DFT results

With LDA, we obtain for monoclinic HfO<sub>2</sub>, space group P21/c (film constrained in plane to the (101) net of the polar phase, biaxially strained by 0%, in its own energetically favored orientation) (remark: not checked against measurements; the monoclinic phase is strongly distorted) a relative energy with respect to the ferroelectric Pca2_1 film of 97.2 meV per formula unit.

Calculations on Hf<sub>0.5</sub>Zr<sub>0.5</sub>O<sub>2</sub> with the monoclinic P21/c structure, Y acceptors on 6.25% of the cation sublattice, O-site vacancies (1.56%) providing charge compensation (in-plane lattice fixed to the polar phase's (001) plane at -2% biaxial strain, most stable orientation of this phase, one Hf<sub>15</sub>Zr<sub>15</sub>Y<sub>2</sub>O<sub>63</sub> special quasirandom structure) with GGA-PBEsol (remark: not checked against measurements) yield a relative energy with respect to the ferroelectric Pca2_1 film of -28.8 meV per formula unit.

Calculations on HfO<sub>2</sub> in the tetragonal P42/nmc structure with Ba replacing 3.12% of the cations, charge-balanced by vacancies on 1.56% of the O sites (in-plane lattice fixed to the polar phase's (001) plane at -2% biaxial strain, most stable orientation of this phase, one Hf<sub>31</sub>BaO<sub>63</sub> special quasirandom structure) with r2SCAN+rVV10 (remark: this method missed its lab check; the tetragonal cell is distorted, and is tetragonal only on average) yield a relative energy with respect to the ferroelectric Pca2_1 film of 59.8 meV per formula unit.

Calculations on antipolar orthorhombic (Pbca) ZrO<sub>2</sub> doped with 3.12 cat.% Mg, charge-compensated by oxygen vacancies on 1.56% of the O sites (in-plane lattice fixed to the polar phase's (111) plane at +2% biaxial strain, most stable orientation of this phase, one Zr<sub>31</sub>MgO<sub>63</sub> special quasirandom structure) with GGA-PBEsol (remark: not checked against measurements) yield a relative energy with respect to the ferroelectric Pca2_1 film of 3.6 meV per formula unit.